Calculated properties

The (101) face of Ba₃GeO₅ (space group I4/mcm, #140) (outermost layer half a plane of O, subsurface O and Ba, from the bulk band edges) was studied in HSE06 hybrid DFT, where its E_vac − E_CBM equals 0.5 eV.